When Ba5SiAt4 [I4/m] is calculated with r2SCAN+rVV10, the density of states at the Fermi level with spin-orbit coupling is 0.52 per eV per atom.

We ran r2SCAN+rVV10 on Ag2AuSnSe4 [I-42m] and found that its density of states at the Fermi level with spin-orbit coupling is 0.58 per eV per atom.

When Ag2Au5Ge2 [P-1] is calculated with r2SCAN, the density of states at the Fermi level with spin-orbit coupling is 0.21 per eV per atom.

When BaRh4Bi12 [Im-3, No. 204] is calculated with r2SCAN+rVV10, the density of states at the Fermi level with spin-orbit coupling is 0.58 per eV per atom.

When Au3In2Sb [Cmcm] is calculated with r2SCAN, the density of states at the Fermi level with spin-orbit coupling is 0.32 per eV per atom.

We ran r2SCAN on HfTaGa6 [P4/mmm] and found that its density of states at the Fermi level with spin-orbit coupling is 0.15 per eV per atom.

When Ba2CaPt4Zn3 [P-4m2, No. 115] is calculated with r2SCAN, the density of states at the Fermi level with spin-orbit coupling is 0.37 per eV per atom.

When Hf4RuZn3 [P4/mmm, No. 123] is calculated with r2SCAN, the density of states at the Fermi level with spin-orbit coupling is 0.26 per eV per atom and the cohesive energy with SOC is 4.71 eV atom⁻¹.

We ran r2SCAN+rVV10 on CaIn2Bi [P4/mmm] and found that its density of states at the Fermi level with spin-orbit coupling is 0.40 per eV per atom.

When Ta2NbMn9 [P1, No. 1] is calculated with r2SCAN, the density of states at the Fermi level with spin-orbit coupling is 0.77 per eV per atom and the cohesive energy with SOC is 4.21 eV atom⁻¹.

We ran r2SCAN on Ta3Nb4Au [Pmmm, No. 47] and found that its density of states at the Fermi level with spin-orbit coupling is 0.91 per eV per atom.

We ran r2SCAN on Y2PdAu [Amm2, No. 38] and found that its density of states at the Fermi level with spin-orbit coupling is 0.56 per eV per atom.

We ran r2SCAN on MgAu3Al [Pmmm, No. 47] and found that its density of states at the Fermi level with spin-orbit coupling is 0.27 per eV per atom.

We ran r2SCAN+rVV10 on Na3ScPa2Te6 [C2/m, No. 12] and found that its density of states at the Fermi level with spin-orbit coupling is 0.57 per eV per atom.

When Y4PTeSe2 [P2/m] is calculated with r2SCAN+rVV10, the density of states at the Fermi level with spin-orbit coupling is 0.36 per eV per atom.

When SrMg6Sn6 [Immm, No. 71] is calculated with r2SCAN, the density of states at the Fermi level with spin-orbit coupling is 0.45 per eV per atom.

We ran r2SCAN on Sr2Pt3Ga4Sn [P-4m2] and found that its density of states at the Fermi level with spin-orbit coupling is 0.46 per eV per atom.

We ran r2SCAN+rVV10 on Ba2YSb2 [Ibam, No. 72] and found that its density of states at the Fermi level with spin-orbit coupling is 0.40 per eV per atom.

When Ba4InSb4 [P4_2/nmc, No. 137] is calculated with r2SCAN+rVV10, the density of states at the Fermi level with spin-orbit coupling is 0.50 per eV per atom.

When GdBi [Fm-3m, No. 225] is calculated with r2SCAN+rVV10, the density of states at the Fermi level with spin-orbit coupling is 0.17 per eV per atom.

We ran r2SCAN on Ba2MgSbO6 [Fm-3m, No. 225] and found that its density of states at the Fermi level with spin-orbit coupling is 0.52 per eV per atom.

When Zr5Bi3P [P6_3/mcm, No. 193] is calculated with r2SCAN, the density of states at the Fermi level with spin-orbit coupling is 0.72 per eV per atom.

When Ba2CaPt4Ga3 [P-4m2, No. 115] is calculated with r2SCAN, the density of states at the Fermi level with spin-orbit coupling is 0.53 per eV per atom.

When ScMnPdPt [F-43m, No. 216] is calculated with r2SCAN, the density of states at the Fermi level with spin-orbit coupling is 0.48 per eV per atom.

When Ti4Sb2N [I4/mmm] is calculated with r2SCAN, the density of states at the Fermi level with spin-orbit coupling is 0.66 per eV per atom.

We ran r2SCAN on Pd6PtAg [Fm-3m] and found that its density of states at the Fermi level with spin-orbit coupling is 1.43 per eV per atom.

When CaRh2Sb2 [P4/nmm] is calculated with r2SCAN, the density of states at the Fermi level with spin-orbit coupling is 0.52 per eV per atom.

We ran r2SCAN on Ba8PdAu2In [P2/m, No. 10] and found that its density of states at the Fermi level with spin-orbit coupling is 0.95 per eV per atom.

We ran r2SCAN on La2IrAu3Ga4 [P-4m2] and found that its density of states at the Fermi level with spin-orbit coupling is 0.49 per eV per atom.

We ran r2SCAN on Rh6Ir2Zn [C2/m, No. 12] and found that its density of states at the Fermi level with spin-orbit coupling is 1.16 per eV per atom and its cohesive energy with SOC is 5.16 eV atom⁻¹.

When PdPt6Ag [Amm2, No. 38] is calculated with r2SCAN, the density of states at the Fermi level with spin-orbit coupling is 1.35 per eV per atom.

When TlTe [I4/mcm, No. 140] is calculated with r2SCAN+rVV10, the density of states at the Fermi level with spin-orbit coupling is 0.27 per eV per atom.